Simulation summary

formula & symmetry & system & theory & remark & result \\
\hline
CH3OH* dissociation to CH3O* and H* on the Rh(111) surface at a Cp precoverage of 1.9 nm⁻² & - & 1.57 nm² of surface per periodic cell & optB88-vdW//rev-vdW-DF2 & the same calculation in rev-vdW-DF2 missed its lab check on clean surfaces' barriers; it binds differently on the clean surface; the clean surface's cell may differ in width & ETS(covered) − ETS(clean), both relative to the gas phase -0.07 eV \\
tetragonal magnesium zinc selenide (MgZnSe2) & P-4m2, #115 & Bi substituting for Zn, ordered alloy, under the most favorable growth conditions for the defect, Δμ_Bi = 0 eV and Δμ_Zn = -0.93 eV relative to the elemental phases & r²SCAN+rVV10 with HSE06 band edges + a polaron self-interaction correction & not checked against measurements & formation energy (charge 0, Fermi level at VBM) 1.50 eV \\
the gas-phase protolysis ReCl5 + HI → ReCl4I + HCl & - & - & ωB97M-V//ωB97X-D3(BJ) (ωB97X-V for some structures) & - & Eckart κ(T) for the highest transition state at T = 100 °C 1.4; Eckart κ(T) for the highest transition state at T = 200 °C 1.2; Eckart κ(T) for the highest transition state at T = 300 °C 1.2; Eckart κ(T) for the highest transition state at T = 400 °C 1.1 \\
baddeleyite (ZrO2) & - & Ga substituting for Zr complexed with N substituting for O, charge +1, spin 1/2, on the O site with 3 Zr at a mean 2.09 Å, about C1 symmetry, nucleus: N with 1 O at 1.38 Å, 1 Ga at 1.93 Å and 2 Zr at 2.23 to 2.95 Å, part of the defect and with the most spin & HSE & this charge is never the stable one & nitrogen-14 hyperfine interaction tensor eigenvalue closest to zero -5.09 MHz; ¹⁴N principal hyperfine coupling constant (middle by magnitude) -8.05 MHz; ¹⁴N HFC tensor principal value of greatest magnitude 117 MHz; core spin-polarisation contribution to the ¹⁴N Fermi contact term -41.4 MHz \\
aqueous-phase Si–Cl bond breaking induced by the OH⁻ ion in Si(SiH3)3–Cl (model cluster for halogen-etched silicon) & - & 1 additional explicit water molecule(s), etchant 1 mol/L, direct mechanism without adduct & DLPNO-CCSD(T)/CBS//B3LYP-D4 plus ωB97M-V/SMD solvation & this method missed its lab check; the change with temperature is unreliable; rough, as its top isn't a saddle; with so few waters the barrier may be far off & log10(k_Eyring/s⁻¹) per bond at 80 °C with 1 mol/L etchant 6.8 \\
gallium zinc oxide (amorphous, 1 Ga per 1 Zn) & - & O atom (bonded to 2 Ga and 2 Zn; 2.79 Å from the defect) at interstitial H (charge -1; as H on metal; nearest metals Zn at 1.6 Å, Zn at 1.7 Å, Ga at 2.8 Å, Ga at 3.3 Å and Zn at 3.4 Å) & r²SCAN & not checked against measurements; a learned potential made the glass; usually not the lowest form at this charge; includes a lasting rearrangement of the glass; without the cell's charged background, about 0.2 eV higher per unit of positive charge; with the core hole its sign may differ & initial-state O 1s core-level binding energy shift relative to the O average in the defect-free film 0.52 eV; O 1s binding energy shift in the initial-state approximation, relative to the same atom without the defect -0.61 eV \\
amorphous In2O3 & - & O atom (bonded to 4 In; 3.75 Å from the defect) at interstitial H (charge -1; as H on metal; nearest metals In at 1.9 Å, In at 2.0 Å, In at 2.9 Å, In at 3.3 Å and In at 3.4 Å) & LAK on r²SCAN geometries & such values missed their lab check; a learned potential made the glass; the structure isn't a minimum in HSE06; usually not the lowest form at this charge & ¹⁷O quadrupole coupling C_Q (eQV_zz/h) 1.80 MHz \\
β-Si3N4 & P63/m, #176 & C substituting for Si complexed with Ti substituting for Si, ground-state structure at each charge state q & r²SCAN & not checked against measurements & relaxation volume ΔV_rel of the 0 charge state -4.2 Å³; strain derivative of the formation energy in charge state 0 under tensile biaxial strain in the (001) plane 133 meV/%; strain derivative of the defect formation energy for uniaxial stress along [100] (tensile strain positive), charge state 0, minimum over defect orientations -42 meV/%; highest slope of formation energy vs. tensile strain among defect orientations, uniaxial stress along [100], charge 0 82 meV/% \\
gas-phase dissociative ionization e⁻ + CoCp(PMe3) → Co(PMe3) + Cp⁺ + 2 e⁻ & - & - & PBE0-D3(BJ)//ωB97X-D3(BJ) & not checked against measurements; a ground state's spin is unsure & Eth (thermochemical, 0 K) 12.15 eV \\
m-HfO2 & - & Ca substituting for Hf complexed with Ta substituting for Hf, charge 0, spin 1/2, about C1 symmetry, nucleus: O with 2 Hf at 2.04 to 2.11 Å, 1 O at 2.12 Å and 1 Ca at 2.35 Å, with the most spin & DD-PBE0 on HSE06 geometries & this charge is never the stable one & Fermi contact hyperfine coupling a_iso of ¹⁷O -44.0 MHz; uniaxial hyperfine constant b of the oxygen-17 nucleus (A∥ = a + 2b) -94.9 MHz; e²qQ/h for ¹⁷O -10.2 MHz; Voronoi spin population of the atom 0.595 electrons \\
gas-phase dissociative ionization e⁻ + VCp(OH) → VCp + OH⁺ + 2 e⁻ & - & - & B2GP-PLYP-D3(BJ)//ωB97X-D3(BJ) & not checked against measurements & Eth (thermochemical, 0 K) 18.37 eV \\
α-cristobalite SiO2(101) with a single-silanol density of 4.9 nm⁻² & - & reaction O-ZnCl* + H2O → O-Zn(OH)* + HCl (co-reactant's ligand exchange; following O-H* + ZnCl2 → O-ZnCl* + HCl; the grafted Zn is bonded to one O and one OH of the surface), calculated in a cell of 1.63 square nanometers & r²SCAN+rVV10 & charges from the smooth valence density & Bader partial charge q of the Zn reaction center in the transition state 1.33 e; Bader partial charge q of the Cl reaction center in the transition state -0.61 e \\
V at an Ti site in a-Ti42Si8N50 & - & averaged over sites & PBEsol on r²SCAN geometries & not checked against measurements; a learned potential made the glass & substitutional formation energy referenced to bulk V and bulk Ti 1.23 eV \\
zinc-blende GaP & F-43m & interstitial K & HSE & - & K–Ga nearest-neighbour bond length for charge +1 2.60 Å \\
sinoite (Si2N2O) & - & Mn substituting for Si, charge 0, spin 3/2, about C1 symmetry, nucleus: N with 2 Si at 1.73 Å and 1 Mn at 1.81 Å, 1.81 Å from the atom with the most spin & HSE & - & isotropic part of the nitrogen-14 hyperfine tensor -4.92 MHz; ¹⁴N anisotropic hyperfine constant b (A∥ = a + 2b) -1.77 MHz; ¹⁴N nuclear quadrupole coupling constant -1.99 MHz; EFG asymmetry (Vxx − Vyy)/Vzz 0.74; Voronoi spin population of the atom -0.042 electrons; site-projected net spin of s character (PAW sphere) -0.006 electrons \\
reaction IrCl(CO)3(g) + Si2Cl6(g) → Ir(SiCl3)(CO)3(g) + SiCl4(g) & - & - & PW6B95-D3(BJ)//ωB97X-D3(BJ) & not checked against measurements & TS enthalpy at 298 K relative to separated reactants (singlet pathway, step 2 of 2) -13.6 kJ/mol \\